Calculated properties

Compound & Symmetry & Method & Density [g/cm³] & Energy above competing phases [meV/atom] & Cohesive energy [eV/atom] \\
\hline
Mg2ScTaO6 & R3 & DFT (r2SCAN) & 5.61 & 15 & 6.52 \\